GaAs, As-site vacancy (VAs), charge +2, spin 1/2, about C3v symmetry, nucleus: As with 4 Ga at 2.45 to 2.46 Å, 6.03 Å from the atom with the most spin, mean of 6 alike by HSE06 (remark: this charge is never the stable one; the sign means little, as η is near 1) => ⁷⁵As NQCC 9.22 MHz, electric field gradient asymmetry parameter 0.96